{"compound": "hydroxylated monoclinic-HfO2(-111) carrying 2.3 terminal and 2.3 bridging OH/nm², after 4.6/nm² substitutions of F for OH", "system": "one impact of a neutral 25 eV Ar atom, at normal incidence onto a 0 K slab, aimed 0.1 Å from the highest Hf, flight line 1.88 Å from F (0.6 Å above the top) and 0.10 Å from Hf (0.4 Å below the top), depth below the top host atom, heights above it negative", "method": "r2SCAN molecular dynamics", "remark": "the total energy wasn't well conserved; one trajectory, not a mean", "slab kinetic energy at 1.2 fs [eV]": 0.00, "slab kinetic energy at 7.1 fs [eV]": 0.00, "slab kinetic energy at 13 fs [eV]": 0.00, "slab kinetic energy at 18.9 fs [eV]": 0.01, "slab kinetic energy at 24.9 fs [eV]": 0.22, "slab kinetic energy at 30 fs [eV]": 3.25}
{"compound": "uncovered Mo(110) substrate", "system": "one impact of a neutral 25 eV Ne atom, normally incident on a substrate at 0 K, aimed 0.1 Å off the outermost molybdenum atom, along a line 0.10 Å from top-layer molybdenum and 1.47 Å from molybdenum 2.1 Å beneath the top, depths from the outermost substrate atom, negative on the vacuum side", "method": "r2SCAN molecular dynamics", "remark": "one trajectory, not a mean", "slab kinetic energy at 0.8 fs [eV]": 0.00, "slab kinetic energy at 5 fs [eV]": 0.00, "slab kinetic energy at 9.3 fs [eV]": 0.00, "slab kinetic energy at 13.5 fs [eV]": 0.01, "slab kinetic energy at 18.4 fs [eV]": 2.72, "slab kinetic energy at 22.1 fs [eV]": 10.64}
{"compound": "monolayer of WS2", "system": "one impact of a neutral 25 eV Ar atom, incident along the normal, on a line that passes 0.49 Å from S at the top and 1.42 Å from W 1.6 Å below the top, slab at 0 K, depths below the host's highest atom, negative above it", "method": "r2SCAN molecular dynamics", "remark": "one trajectory, not a mean", "slab kinetic energy at 1.2 fs [eV]": 0.00, "slab kinetic energy at 7.1 fs [eV]": 0.00, "slab kinetic energy at 13.1 fs [eV]": 0.02, "slab kinetic energy at 19.4 fs [eV]": 0.56, "slab kinetic energy at 25.6 fs [eV]": 4.74, "slab kinetic energy at 29.6 fs [eV]": 8.54}
{"compound": "siloxane-terminated bare α-quartz SiO2(0001)", "system": "one impact of a neutral 25 eV Ar atom, 0° off-normal, 0 K slab, initial line of flight 1.66 Å from O in the top layer and 1.59 Å from O at z = 0.2 Å, depth z positive into the slab from the outermost host atom", "method": "r2SCAN molecular dynamics", "remark": "one trajectory, not a mean", "slab kinetic energy at 35.6 fs [eV]": 6.53, "slab kinetic energy at 44.5 fs [eV]": 4.69, "slab kinetic energy at 91 fs [eV]": 7.46, "slab kinetic energy at 222.3 fs [eV]": 6.53, "slab kinetic energy at 348.3 fs [eV]": 4.66, "slab kinetic energy at 516.3 fs [eV]": 2.22}
{"compound": "initially adsorbate-free p(2×2) asymmetric-dimer Si(100) slab with Cl added at an areal density of 10.2 nm⁻²", "system": "one impact of a neutral 50 eV Ar atom, impact along the surface normal, aimed at 0.1 Å from the centre of the broadest gap between the top-lying atoms, b = 0.29 Å relative to Cl 1.1 Å below the top and b = 0.60 Å relative to Si 3.0 Å below the top, slab at 0 K, depths from the host's highest atom, sign negative above it", "method": "r2SCAN molecular dynamics", "remark": "one trajectory, not a mean", "slab kinetic energy at 35.3 fs [eV]": 42.56, "slab kinetic energy at 52.4 fs [eV]": 31.99, "slab kinetic energy at 123.2 fs [eV]": 19.52, "slab kinetic energy at 206.6 fs [eV]": 11.66, "slab kinetic energy at 290.3 fs [eV]": 10.28, "slab kinetic energy at 374.3 fs [eV]": 8.72}
{"compound": "MoS2 in the monolayer limit", "system": "one impact of a neutral 25 eV Cl atom, 0° off-normal, 0 K slab, initial line of flight 1.44 and 1.89 Å from two S atoms of the top layer, depth z positive into the slab from the outermost host atom", "method": "r2SCAN molecular dynamics", "remark": "the total energy wasn't well conserved; one trajectory, not a mean", "slab kinetic energy at 0.8 fs [eV]": 0.00, "slab kinetic energy at 6.1 fs [eV]": 0.00, "slab kinetic energy at 11.5 fs [eV]": 0.00, "slab kinetic energy at 16.9 fs [eV]": 0.02, "slab kinetic energy at 22.6 fs [eV]": 0.25, "slab kinetic energy at 25.5 fs [eV]": 1.05}